Calculated properties

Formula & Symmetry & System & Method & Remark & Surface energy [J/m²] \\
\hline
PdBaGe$_3$ & I4mm & (100) slab, 9.1 Å film & TM & doubtful: it includes the strain energy of another functional's geometry & 0.91 \\